Computed values

According to DFT (PBE), Hf3N2O3 (space group Cmcm) (-0.75% strain applied along the [100] axis) has a CBM effective mass of 0.88 mₑ.